First-principles data

Q: What does r2SCAN0 give for a substitutional Se impurity at the P site in Al4PAsSb2 (space group Amm2) (1 in 4)?
A: The computed maximum gap around the Fermi energy is 1.288 eV and the computed ε(lowest unoccupied) − ε(highest occupied) is 0.000 eV.

Task: estimate the DD-r2SCANH result for a substitutional Cl impurity at the Se site (site 3 of 4) in SiSe2 (silicon(IV) selenide) (space group P21/c) (1 in 32).
Answer: computed maximum gap around the Fermi energy 2.297 eV, computed ε(lowest unoccupied) − ε(highest occupied) 2.297 eV, net magnetic moment of the simulation cell (spin only) 1 μ_B and highest spin moment of any atom 0.256 μ_B
Experiment gives undoped SiSe2 (phase not stated) a band gap of 2.4 eV.